Computed values

| Crystal | System | Functional | Remark | Result |
|---|---|---|---|---|
| amorphous In-Ga-Zn-O (In:Ga:Zn = 5:1:6) | O atom (bonded to 3 In and 1 Zn; 3.55 Å from the defect) at an O vacancy (charge +2; the missing O was bonded to 2 In and 1 Zn; nearest metals Zn at 2.1 Å, In at 2.4 Å, In at 2.4 Å, Zn at 3.0 Å and In at 3.3 Å) | HSE06 on r²SCAN geometries | such values missed their lab check; a learned potential made the glass; includes a lasting rearrangement of the glass | quadrupole coupling C_Q of ¹⁷O -2.08 MHz |
| polar orthorhombic ZrO2 whose cation sites are 3.12% Ga and 3.12% Sc, with 1.56% of the O sites vacant to compensate | 0 GPa, Zr30GaScO63 quasirandom supercell, single configuration | HSE | not checked against measurements | Hill bulk modulus 200 GPa; Hill shear modulus 97 GPa |